monoclinic ZrO2 (P21/c), La on Zr's site next to Ta on Zr's site, charge -1, spin 1/2, about C1 symmetry, nucleus: Zr with 7 O at 2.05 to 2.27 Å, 3.41 Å from the atom with the most spin | PBEsol on HSE06 geometries (remark: hardly checked against measurements for such a metal; the isotropic part is numerically unsure by about 3 MHz; the isotropic part lacks core polarization) | isotropic ⁹¹Zr HFCC -13.6 MHz
HfZrO4 (Pc), S on O's site, polar orthorhombic phase, Hf and Zr in alternate (001) planes, charge -1, spin 1/2, on the O site with 1 Hf and 2 Zr at a mean 2.11 Å, about C1 symmetry, nucleus: Zr with 6 O at 2.10 to 2.38 Å and 1 S at 2.37 Å, with the most spin | HSE (remark: hardly checked against measurements for such a metal; much of the isotropic part may be the PAW potential's error; the isotropic part is numerically unsure by about 3 MHz; the orbital term is left out, and may be large; the isotropic part lacks core polarization) | isotropic ⁹¹Zr HFCC 68.2 MHz